First-principles data

| crystal | space group | case | functional | remark | result |
|---|---|---|---|---|---|
| WTaTe₄ | Cmm2 | using the WTiTe₄ cell parameters | DFT-HSE06 | - | DOS within ~0.2 eV of E_F 0.321 states/eV per atom |
| CaLaCo₄Ge₄ | P4/mmm | - | WC | - | DOS within ~0.2 eV of E_F 0.710 states/eV per atom |
| La2MnFeO6 | R-3 | - | DFT (LDA) | - | DOS within ~0.2 eV of E_F 1.147 states/eV per atom; spin polarisation of the electronic states near the Fermi level 11.37 %; maximum spin magnetic moment on a single atom 0.075 Bohr magnetons |
| Cs₂WBr₄I₂ | I4/mmm | - | rSCAN | doubtful: a missing or small moment may come from starting with too little spin, or none | DOS within ~0.2 eV of E_F 1.326 states/eV per atom |